Computed values

Task: estimate the r2SCAN meta-GGA result for cubic Na14Ba14CaN6 (space group No. 225).
Answer: atomic volume 41 Å³ per atom

Task: estimate the r2SCAN+rVV10 result for rhombohedral La4PTe3 (space group No. 166).
Answer: atomic volume 32 Å³ per atom

Task: estimate the r2SCAN meta-GGA result for hexagonal Hf5CoSn3 (space group No. 193).
Answer: atomic volume 20 Å³ per atom

Task: estimate the r2SCAN+rVV10 result for Tl2Ca2USe6 (space group C2/m).
Answer: atomic volume 30 Å³ per atom